Crystal, Space group, Functional, Remark, Result
orthorhombic Mn2NbB4, Immm, r2SCAN meta-GGA, -, atomic volume 8.9 Å³ per atom
monoclinic BiSmNa2S4, P2/m, r²SCAN shifted to the HSE06 gap, 4f levels left out, absorption threshold for vertical transitions at α = 1 μm⁻¹ 3.02 eV; calculated absorption onset relative to the band gap 0.36 eV; absorption threshold for vertical transitions at α = 10 μm⁻¹ 3.62 eV; 589 nm absorption coefficient due to k-conserving transitions 0.00 per μm; photovoltaic efficiency limit of a 0.5 μm film from direct optical transitions 4.1 %
CsNdP4O12, P21/c, r2SCAN meta-GGA, -, me* at 6° from c 0.62 m₀; effective electron mass in the b direction 0.64 m₀; CB effective mass me* at 6° from the a* direction 0.68 m₀
tetragonal RaCuAmO5B, P4bm, r²SCAN+U, -, average Bader volume of Ra 24.9 Å^3; average Bader volume of Cu 10.1 Å^3; average Bader volume of Am 16.6 Å^3; average Bader volume of B 1.5 Å^3; average Bader volume of O 12.8 Å^3